First-principles data

When Nb4WB6 (space group Cmmm) is calculated with DFT-r2SCAN, the cell volume per atom is 11 Å3/atom.

When a sheet of W3MoS7Se is calculated with SCAN (remark: doubtful), the CBM depth below vacuum is 4.1 eV.

When PdPbS (space group Pca2_1) is calculated with PET-OMat-S (machine-learned potential), the formation energy from the elements is -0.3 eV atom⁻¹.

When FePt2Ni (space group P4/mmm) (+1.5% biaxial strain in the (001) plane) is calculated with PET-OMat-S (machine-learned potential), the cell volume per atom is 14 Å3/atom.